HSE06 run on EuMgBi2 (Fmmm) finished: mean atomic volume = 31 Å^3/atom
r²SCAN+D3(BJ) run on ordered Sr0.8Ca0.2O (I4/m, no. 87) finished: mean atomic volume = 16 Å^3/atom